First-principles data

CaZn<sub>2</sub>SeO<sub>6</sub> (R3, no. 146)
functional: r2SCAN
volumetric mass density: 5.216 g/cc
⟨d<sub>NN</sub>⟩: 1.890 Å
a: 5.210 Å
length of lattice vector c: 14.05 Å
mean distance d<sub>avg</sub> of the 6 nearest atoms from the Se site: 1.813 Å